crystal, system, functional, remark, result
additional He atom in a-MoN, "in one cell, at the most stable site, with nearby atoms Mo 2.22, N 2.38, N 2.44, N 2.46, N 2.48, Mo 2.56 Å away, without zero-point energy", DFT-r2SCAN, not checked against measurements; a learned potential made the glass, "solution energy at the most stable site (per atom, from He gas) 0.72 eV"
monoclinic zirconium(IV) oxide, "Sc_Zr-Sc_Zr complex, charge 0, atom: Sc with 7 O at 2.08 to 2.31 Å, part of the defect", PBEsol ΔSCF on r2SCAN geometries, "such values missed their lab check, which had only other elements", core-level Sc 2p binding-energy shift (relative to Sc on Zr's site at charge -1) 0.28 eV
the aqueous equilibrium [MoO(OH)4]⁻ + HF ⇌ [MoOF(OH)3(H2O)]⁻, -, PBE0-D3(BJ)/SMD//B3LYP-D4 with 12 explicit outer waters, "not checked against measurements, and ωB97M-V/SMD's mean absolute error on binding constants is 2.5 log units", log10 of the equilibrium constant at 25 °C 1.4
"(Sr_Hf, V_O) defect pair at the 180° domain wall parallel to (100) in the polar orthorhombic Pca2₁ phase of Hf0.5Zr0.5O2", "tetragonal pattern inverted, polar layers in registry, alternating cation planes along c, charge state 0, defect components at fractional (0, 0, 0) and (0.25, -0.25, 0.25) of the non-polar parent, O site with 3-fold coordination, 51 Å² of wall area per defect, wall motion with oxygen crossing the cation plane", HSE06 on r2SCAN+rVV10 geometries, not checked against measurements, barrier for the same area of wall without the defect 0.106 eV
"cyclo[C(CH3)CH2CH2CH2CH]/HfSi(210) (Si termination, b < c < a)", -, rev-vdW-DF2, -, zero-point energy change on adsorption 0.01 eV; net Bader charge on the adsorbate -0.09 e; work function change on adsorption (one adsorbate per 1.07 nm²) -0.73 eV; highest harmonic wavenumber of the adsorbate 3063 cm-1
interstitial B transport along the Σ5 (310)[001] symmetric tilt grain boundary of CsCl-prototype RuAl, -, DFT-PBEsol, not checked against measurements, "migration barrier (along [001]) 0.32 eV; migration barrier (along [1-30]) 2.45 eV; migration barrier in the easiest direction minus the bulk's -1.04 eV; migration barrier in the easiest direction minus the bulk's, plus the segregation energy -2.45 eV"
PF* → F* + P* on Al-terminated Ni2Al3(10-11), -, rev-vdW-DF2, not checked against measurements, reaction energy (each species adsorbed separately) -2.32 eV
S segregated to the coincidence interface between Ru(0001) and Si-terminated 3C-SiC(111), "substitutional at the most loosely packed Ru site, 0.76 nm² per solute, 4:3 supercell matching, rotation 30°, in-plane strain in SiC of 1.4% and 1.4%", DFT-r2SCAN, "not checked against measurements; an idealized interface, with no sites tried inside the SiC", segregation energy from a substitutional site in bulk Ru (negative if bound) -1.30 eV
Si dangling bond (backed by two O and one Si) with added Cl near the interface of SiO2 on Si(001) (model 2), 0.9 Å into the a-SiO2 from interface 1, HISS, "one site in one model; the defect moves or rebonds away from this site; the site was built around H, so may be tight; a lower structure may be missing; not checked against measurements", binding energy (positive if bound) relative to a free Cl atom (Fermi level at the VBM of Si) 2.37 eV; binding energy (positive if bound) relative to a free Cl atom (Fermi level at mid-gap of Si) 3.07 eV; binding energy (positive if bound) relative to a free Cl atom (Fermi level at the CBM of Si) 3.78 eV
low-k OSG Si-O scission by HF2⁻(aq) with NH4⁺(aq) (cluster model Si(OSiH3)(CH3)2-OSiH3), "with 3 extra water molecules treated explicitly, 1 mol L⁻¹ preassembled etchant, via an associative pathway", ωB97M-V/SMD//B3LYP-D4, this method missed its lab check; the change with temperature is unreliable, "Gibbs energy barrier at 80 °C (largest rise from the reactants or any minimum reached first) 88.7 kJ/mol; log10 of the Eyring rate per bond in s⁻¹ (80 °C, 1 mol/L of preassociated etchant) -0.2"
cluster of 5 Sb atoms on α-cristobalite SiO2(101) terminated by 2.4 OSi(CH3)3 and 2.4 OH groups per square nanometer, "most stable configuration found, no reaction with the surface", rev-vdW-DF2, the same calculation in r2SCAN+rVV10 missed its lab check; an atom lies within the surface; includes the cost of raising sunken adatoms to the surface, binding energy per atom against isolated adatoms (positive if bound) 2.14 eV
amorphous ternary oxide containing indium and zinc in a mole ratio of 1 to 2, "O atom (bonded to 2 In and 2 Zn; 3.13 Å from the defect) at an O vacancy with one H 2.4 Å away (charge -1; as H on metal; the missing O was bonded to 2 In and 2 Zn; the metals nearest to the vacant site are In at 1.8 Å, Zn at 2.2 Å, In at 2.4 Å, Zn at 2.4 Å and Zn at 3.5 Å)", HSE06 on r2SCAN geometries, "such values missed their lab check; a learned potential made the glass; it may ionize in a larger cell; metals trap two of the electrons, and in HSE06 such forms are almost never as stable as charge +1", quadrupole coupling C_Q of ¹⁷O 2.03 MHz